Calculated properties

Crystal; System; Functional; Remark; Result
H/Si(100)-(2×1) at 1 ML coverage (one H on each dimerized Si); "band of the skeletal bend at CH bonded to two C and Hf (mixed with the antisymmetric Hf-C stretch of CH bonded to two C and Hf; skeletal bend at C bonded to three C and Hf; the 3rd highest in wavenumber of 3 such; one mode per cell) at the reacting site after the step Si-H* + Hf(MeCp)2Me(OMe) → Si-Hf(MeCp)2(OMe)* + CH4, cell covering 1.2 square nanometres"; GGA-PBEsol; "not checked against measurements; the product may have lower forms"; infrared intensity per cell for polarization perpendicular to the surface 0.1 km/mol
hydroxylated (-111) surface of monoclinic HfO2 with 2.3 terminal OH/nm² and 2.3 bridging OH/nm²; band of the C-C stretch of CH3 bonded to C (one mode per cell) at the reacting site after the step O-H* + ZnEt2 → O-ZnEt* + C2H6, cell covering 1.3 square nanometres; r2SCAN+rVV10; "not checked against measurements; the product may have lower forms"; infrared intensity per cell for polarization perpendicular to the surface 0.0 km/mol
α-cristobalite SiO2(101) surface with 4.9 single silanol groups per nm²; "band of the Si-O stretch of OH bonded to Si (mixed with the bend of OH bonded to Si; motion of the slab's own bonds; the higher in wavenumber of 2 such; one mode per cell) at the reacting site before the step O-SiMe3* + SiH2(NEt2)2 → O-SiH2(NEt2)* + SiMe3(NEt2) (earlier: SiMe3(NMe2) binds at O-H and loses NMe2 as HNMe2), cell covering 1.6 square nanometres"; GGA-PBEsol; "not checked against measurements; rough, from few k-points"; infrared band strength per cell, summed over the two in-plane axes 39 km/mol
amorphous InGaZnO4 with 6.9 OH per nm²; band of the umbrella of CH3 bonded to Si (2 modes per cell) at the reacting site after the step O-H* + O-SiMe2(NMe2)* → (O)2SiMe2* + HNMe2 (earlier: SiMe2(NMe2)2 binds at O-H and loses NMe2 as HNMe2), 1.2 nm² cell; rev-vdW-DF2; "not checked against measurements; one small patch, and a learned potential made the glass; the product may have lower forms"; infrared intensity per cell for polarization perpendicular to the surface 27 km/mol
clean Mo(110) surface; "band of the bend of CH bonded to two C and Co (the 5th highest in wavenumber of 6 such; 2 modes per cell) at the reacting site after the step CoCp(CO)2 → Co(C5H5)(CO)* + CO*, cell covering 1.1 square nanometres"; GGA-PBEsol; "not checked against measurements; the product may have lower forms"; infrared intensity per cell for polarization perpendicular to the surface 0.8 km/mol
O/Ru(0001) at θ = 1/4 ML, hcp hollow sites, (2×2); band of the torsion of CH3 bonded to three Ru (one mode per cell) at the reacting site after the step AlMe3 → AlMe2* + Me*, cell covering 1.0 square nanometres; GGA-PBEsol; "not checked against measurements; the product may have lower forms"; infrared intensity per cell for polarization perpendicular to the surface 0.0 km/mol
amorphous Si3N4 slab bearing 4.3 NH2 and 4.3 NH per square nanometer of surface; band of the symmetric N-H stretch of weakly hydrogen-bonded NH2 bonded to Si (one mode per cell) at the reacting site before the step N-H* + HfCl4 → N-HfCl3* + HCl, cell covering 1.2 square nanometres; GGA-PBEsol; "not checked against measurements; one small patch, and a learned potential made the glass"; infrared intensity per cell for polarization perpendicular to the surface 5.2 km/mol